DFT results

crystal	space group	theory	result
La2ScIr4Ga3	P-4m2	r2SCAN meta-GGA	mean Bader basin volume (La) 21.0 Å³; mean Bader basin volume (Sc) 11.0 Å³; mean Bader basin volume (Ir) 24.9 Å³; mean Bader basin volume (Ga) 14.3 Å³
HfZr2Pd5	Pbam	r2SCAN meta-GGA	states at Fermi level with spin-orbit coupling 0.62 per eV per atom
P2Te2S9	Cc	r²SCAN+rVV10	hole mass (at 23° from [10−1]) 1.6 m_e; hole mass (at 7° from [101]) 3.3 m_e; hole mass (along b) 4.0 m_e
MgMn3CrO8	Cm	HSE06 hybrid DFT	computed least direct gap 2.65 eV
Yb4Rh7As6	Im-3m	r2SCAN meta-GGA	formation energy -1.0 eV/atom
ZrPd9Ag2	P4/mmm	r2SCAN meta-GGA	elastic constant (C11) 203 GPa; elastic constant (C12) 147 GPa; elastic constant (C13) 144 GPa; elastic constant (C33) 202 GPa; elastic constant (C44) 79.6 GPa; elastic constant (C66) 78.0 GPa
Ca2IrSn2	C2/m	r2SCAN meta-GGA	formation energy -0.7 eV/atom
Ba3Au4	Cmcm	r2SCAN meta-GGA	mean Bader basin volume (Ba) 28.0 Å³; mean Bader basin volume (Au) 32.8 Å³
YTi2Pd9	P4/mmm	r2SCAN meta-GGA	plasma frequency 3.26 eV; rms Fermi velocity 6.69 ×10⁵ m/s; resistivity times mean free path 32.5 ×10⁻¹⁶ Ω m²; lowest plasma frequency 3.18 eV; highest plasma frequency 3.29 eV; resistivity times mean free path along best axis 30.9 ×10⁻¹⁶ Ω m²
Sr2Rh12Si7	P-6	r2SCAN meta-GGA	width of hyperbolic range 0.00 eV; mean interband ε2 from 800 to 2500 nm 43
YAcBi2O6	R3	r²SCAN shifted to the HSE06 gap	refractive index at long wavelengths 2.20; electronic permittivity 4.85; refractive index at 589 nm 2.28; birefringence at long wavelengths 0.017; birefringence at 589 nm 0.023; Abbe number 21
BiAlO3	R-3	r²SCAN+rVV10 shifted to the HSE06 gap	onset of direct absorption at 1 per μm 4.50 eV; computed onset above band gap 0.43 eV; onset of direct absorption at 10 per μm 4.75 eV; direct absorption at 589 nm 0.00 per μm; efficiency of an ideal solar cell 0.5 μm thick by direct absorption 0.0 %